Calculated properties

LC-ωPBE-D3(BJ)/SMD//B3LYP-D4 run on aqueous Si–Si hydrolysis of the silicon model cluster Si(SiH₃)₂F–SiH₃, 3 further explicit waters, in pure water, associative path (remark: this method missed its lab check; the change with temperature is unreliable) finished: log10 of the per-bond transition state theory rate in s⁻¹ at 80 °C in pure H2O = -5.2, log10 of the per-bond transition state theory rate in s⁻¹ at 160 °C in pure H2O = -3.3
PBE0-D3(BJ)/SMD//B3LYP-D4 run on the aqueous cleavage of the Ga-As bond of Ga(OH)2(H2O)-AsH2 (a cluster model of GaAs) by acid hydrolysis with H3O⁺, 3 further explicit waters, etchant at 1 mol/L, hydrolysis (remark: this method missed its lab check; the change with temperature is unreliable; the metal has fewer neighbors than in many solids, so may react far more easily than its film; the metal may hold too few waters; ωB97M-V's barriers on metals are below measured ones) finished: log10 of the pseudo-first-order Eyring rate constant per bond in s⁻¹ at 80 °C and 1 mol/L etchant = 3.6, log10 of the pseudo-first-order Eyring rate constant per bond in s⁻¹ at 160 °C and 1 mol/L etchant = 3.9
r²SCAN-D4/SMD//B3LYP-D4 run on the aqueous cleavage of the Si-N bond of Si(NHSiH3)2(OH)-NHSiH3 (a cluster model of silicon nitride) by H3PO4 with H3O⁺, 3 further explicit waters, etchant at 1 mol/L, its parts already together, associative path (remark: this method missed its lab check; the change with temperature is unreliable; ωB97M-V's Si-N barriers are far below those from measured etch rates) finished: log₁₀(k_TST/s⁻¹) per bond (80 °C, [preassociated etchant] = 1 M) = 5.3, log₁₀(k_TST/s⁻¹) per bond (160 °C, [preassociated etchant] = 1 M) = 4.8
ωB97M-V/C-PCM//B3LYP-D4 run on acidic hydrolysis of the SiC or SiCO cluster model Si(OH)₃-CH₂SiH₃ at its Si–C bond by H₃O⁺ in the aqueous phase, no further explicit waters, etchant at 1 mol/L, direct path with no adduct (remark: this method missed its lab check; the change with temperature is unreliable; with so few waters the separated reactants lie too high, so the etchant seems too reactive) finished: log10 of the pseudo-first-order Eyring rate constant per bond in s⁻¹ at 80 °C and 1 mol/L etchant = -4.4, log10 of the pseudo-first-order Eyring rate constant per bond in s⁻¹ at 160 °C and 1 mol/L etchant = -1.5
PBE0-D3(BJ)/SMD//B3LYP-D4 run on In–O bond-breaking reaction with two HF in aqueous etching of In₂O₃, modeled by the In(OH)₂(H₂O)-OIn(OH)₂(H₂O) cluster, 3 further explicit waters, etchant at 1 mol/L, its parts already together, a path on which the metal first binds the new group (remark: this method missed its lab check; the change with temperature is unreliable; the metal has fewer neighbors than in many solids, so may react far more easily than its film; the metal may hold too few waters; ωB97M-V's barriers on metals are below measured ones; forms with a further bridge, which can be much lower, were left out) finished: log₁₀(k_TST/s⁻¹) per bond (80 °C, [preassociated etchant] = 1 M) = 7.9
r²SCAN-D4/SMD//B3LYP-D4 run on aqueous cleavage of the Si-N bond of Si(OSi(OH)3)(OH)2-NHSiH3 (a cluster model of nitride with silica on it) by H3PO4, 3 further explicit waters, etchant at 1 mol/L, associative path (remark: this method missed its lab check; the change with temperature is unreliable; ωB97M-V's Si-N barriers are far below those from measured etch rates) finished: log10 of the pseudo-first-order Eyring rate constant per bond in s⁻¹ at 80 °C and 1 mol/L etchant = 8.0, log10 of the pseudo-first-order Eyring rate constant per bond in s⁻¹ at 160 °C and 1 mol/L etchant = 6.7
ωB97M-V/C-PCM//B3LYP-D4 run on cleavage of the Si–C bond in Si(CH₂SiH₃)₂(OH)-CH₂SiH₃ (model cluster for SiC or SiCO) by aqueous OH⁻, 3 further explicit waters, etchant at 1 mol/L, associative path (remark: this method missed its lab check; the change with temperature is unreliable) finished: log10 of the pseudo-first-order Eyring rate constant per bond in s⁻¹ at 80 °C and 1 mol/L etchant = -5.0
r²SCAN-D4/SMD//B3LYP-D4 run on the aqueous oxidation of the Ge-Ge bond of GeH2F-GeH3 (a cluster model of germanium) by peracetic acid, 3 further explicit waters, etchant at 1 mol/L, multistep oxidation (remark: this method missed its lab check; the change with temperature is unreliable; ωB97M-V's barriers for Ge and SiGe are far above those from measured etch rates) finished: log10 of the pseudo-first-order Eyring rate constant per bond in s⁻¹ at 80 °C and 1 mol/L etchant = 0.9
ωB97M-V/C-PCM//B3LYP-D4 run on aqueous-phase hydrolysis of the Si-N linkage by H₃O⁺ in the Si(OH)₃-N(CH₃)₂ cluster representing SiCN, 3 further explicit waters, etchant at 1 mol/L, associative path (remark: this method missed its lab check; the change with temperature is unreliable; ωB97M-V's Si-N barriers are far below those from measured etch rates) finished: log10 of the pseudo-first-order Eyring rate constant per bond in s⁻¹ at 80 °C and 1 mol/L etchant = 6.9, log10 of the pseudo-first-order Eyring rate constant per bond in s⁻¹ at 160 °C and 1 mol/L etchant = 8.1
r²SCAN-D4/SMD//B3LYP-D4 run on the aqueous cleavage of the Sc-N bond of Sc(OH)2(H2O)-NHSc(OH)2(H2O) (a cluster model of ScN) by OH⁻, 3 further explicit waters, etchant at 1 mol/L, hydrolysis (remark: this method missed its lab check; the change with temperature is unreliable; the metal has fewer neighbors than in many solids, so may react far more easily than its film; the metal may hold too few waters; ωB97M-V's barriers on metals are below measured ones; forms with a further bridge, which can be much lower, were left out) finished: log10 of the pseudo-first-order Eyring rate constant per bond in s⁻¹ at 80 °C and 1 mol/L etchant = 7.7
LC-ωPBE-D3(BJ)/SMD//B3LYP-D4 run on Si–O bond cleavage in SiF₃-OSiH₃ (a cluster model of SiO₂) by NH₂O⁻ in aqueous solution, 3 further explicit waters, etchant at 1 mol/L, associative path (remark: this method missed its lab check; the change with temperature is unreliable) finished: log10 of the pseudo-first-order Eyring rate constant per bond in s⁻¹ at 80 °C and 1 mol/L etchant = 4.2
ωB97M-V/C-PCM//B3LYP-D4 run on aqueous cleavage of the Si-O bond of Si(OH)3-OCH3 (a cluster model of deposited SiO2) by OH⁻, 3 further explicit waters, etchant at 1 mol/L, associative path (remark: this method missed its lab check; the change with temperature is unreliable) finished: log10 of the pseudo-first-order Eyring rate constant per bond in s⁻¹ at 80 °C and 1 mol/L etchant = 5.9